First-principles data

orthorhombic Ni2BC in Amm2, 1/1 SL | MS-B86bl | atomic volume 8.0 Å3/atom